Compound, Space group, System, Theory, Result
BaSnGeSbAs, P42, "temperature: 300, bands: hse06, doping: 19", "Boltzmann transport with scattering in proportion to the density of states (r2SCAN's bands fitted to HSE06's, with spin-orbit coupling)", "Seebeck coefficient α at 300 K for 10¹⁹ cm⁻³ electron doping with relaxation time τ ∝ 1/DOS -209 μV K⁻¹; S (p = 10¹⁹ cm⁻³, T = 300 K, 1/τ ∝ DOS) 97 μV K⁻¹"
Sc4CO3, R-3m, -, DFT (r2SCAN), modulus of rigidity (G) 121 GPa; elastic modulus 296 GPa
MoH2, Fm-3m, -, DFT (r2SCAN), V/N 7 Å³ per atom
FeNiB2, Amm2, -, DFT (r2SCAN), modulus of rigidity (G) 155 GPa; elastic modulus 388 GPa
Zr2Sn, P63/mmc, spin-orbit: if heavy, "the bands' velocities (r2SCAN, with PBEsol's spin-orbit correction)", "plasma frequency (r2SCAN, with any SOC correction) 1.65 eV"
TaReB (311), Pmma, -, DFT (r2SCAN), surface energy 3.4 J m-2
Tl2SiF6, P-3m1, -, the Bethe-Salpeter equation (on r2SCAN's bands), lowest singlet exciton binding energy from the Bethe–Salpeter equation 0.999 eV; energy separation from S_1 to the first bright excitonic state 0.000 meV; energy difference ΔE between the first non-dark singlet state and the lowest singlet state 0.000 meV; total oscillator strength density of the lowest-lying bright exciton 15.82 per nm³; oscillator strength of the first bright exciton along its strongest polarization direction 23.7 per nm³; E(S_1) − E(T_1) 1189.3 meV
TiGe3O8, Pmmm, -, hybrid DFT (HSE06), calculated E_g 3.1 eV